DFT results

At the PET-OMAD-S (machine-learned potential) level, In5P2As3 (Cm) (at 1.5 GPa) (remark: without LO-TO splitting) shows a highest Γ-point phonon frequency of 325 cm^-1.
According to LDA, monoclinic TlPS2Se2 (#5) (in the InPS2Se2 lattice) has a calculated lowest direct bandgap of 0.791 eV.
At the HSE06+D3 level, trigonal TiAs2O6F2 (#164) shows a calculated electronic band gap of 4.28 eV.
According to LDA, triclinic Fe8Ga2AlZn (#2) has a magnetization M of 1.54 μB per atom.
According to MACE-MPA-0 (machine-learned potential), trigonal LaTiNi2Ge2 (#164) has a bulk modulus B of 110 GPa.
At the SevenNet-0 (machine-learned potential) level, cubic Cd6TiO8 (#225) shows a min. optical phonon freq. at Γ (imag. as negative) of 53.11 cm^-1.
At the CHGNet 0.3.0 (machine-learned potential) level, rhombohedral Pb2SeTe (#166) (biaxial ε∥ = +3%, (0001) plane) shows a strain energy of 3.213 meV per atom and a mean in-plane normal stress in the tension-positive convention of 0.556 GPa.
According to HSE06, orthorhombic HfNbSn (#42) has a density of states N(E) averaged over approximately EF ± 0.4 eV of 0.676 states/eV per atom, a frequency of the highest optical mode at Γ in the computed cell of 207.7 cm^-1 and a formation energy referenced to the I4/mmm phases of Nb2Sn and Hf2Sn of 36.81 meV per atom.
According to r²SCAN, monoclinic ScInGa2N4 (#10) has an atomic volume of 10.7 A^3/atom.
According to HSE06, orthorhombic W3Ta4Mo5 (#44) has a density of states N(E) averaged over approximately EF ± 0.4 eV of 0.421 states/eV per atom, an arithmetic mean of the Voigt and Reuss shear moduli of 105.7 GPa, a VRH Young's modulus of 280.6 GPa, a frequency of the highest optical mode at Γ in the computed cell of 244.3 cm^-1, a Poisson's ratio (Voigt–Reuss–Hill average) of 0.328 and a speed of sound (longitudinal, polycrystalline) of 5.253 km s⁻¹.
According to r²SCAN, cubic TiCu3 (#225) has a density ρ of 7.857 g/cm^3, a ⟨dNN⟩ of 2.539 Å, a unit-cell edge length a of 5.864 Å and a ⟨dNN⟩ (Ti site, 8-fold coordination) of 2.539 Å.
At the HSE12s level, tetragonal Sc4Ru3In (#123) shows a calculated electronic band gap of 0.00 eV.